r2SCAN ΔSCF gives an Al atom (bonded to 6 O at 1.76 to 2.17 Å; bonded to the added O; 3.6 Å into the amorphous Al2O3 from the electrode's outer plane) at interstitial O (1.4 Å outside the electrode's outer plane) in a stack of amorphous Al2O3 between W(110) electrodes with 6.2 more O per nm² (remark: atoms' shifts narrowly missed their lab check; one small model of the interface; the stack has a lower, rebuilt form; the oxide's binding energies are probably too high) an Al 2p BE (vs. E_F, calibrated to one measured line) of 75.23 eV.

r2SCAN ΔSCF gives an added Al atom (bonded to 1 O at 1.79 Å and 4 N at 2.09 to 2.15 Å; 0.3 Å outside the electrode's outer plane) at Al on Ti's site (0.3 Å outside the electrode's outer plane) in a stack of amorphous Ta2O5 between TiN(001) electrodes with 5.2 more O per nm² (remark: atoms' shifts narrowly missed their lab check; one small model of the interface; the oxide's binding energies are probably too high) an Al 2p BE (vs. E_F, calibrated to one measured line) of 74.47 eV.

PBEsol ΔSCF on r2SCAN geometries predicts that an Al atom (bonded to 8 Ti at 2.65 to 2.81 Å and 1 Y at 3.41 Å; bonded to the added Y; 0.3 Å into the electrode from the electrode's outer plane) at Y on Hf's site (2.9 Å into the monoclinic HfO2(001) from the electrode's outer plane) in a stack of (001)-oriented monoclinic HfO2 between (001)-oriented Ti3AlC electrodes (remark: atoms' shifts narrowly missed their lab check; one small model of the interface; the stack's own moments are left out) has an Al 2p BE (vs. E_F, calibrated to one measured line) of 71.87 eV.

LAK ΔSCF on r2SCAN geometries predicts that an Al atom (bonded to 5 O at 1.79 to 2.04 Å; 4.8 Å into the amorphous Al2O3 from the electrode's outer plane) in a stack of metal-insulator-metal structure with Mo(110) electrodes and an amorphous Al2O3 dielectric (remark: atoms' shifts narrowly missed their lab check; one small model of the interface; the stack has a lower, rebuilt form; the oxide's binding energies are probably too high) has an Al 2p BE (vs. E_F, calibrated to one measured line) of 75.22 eV.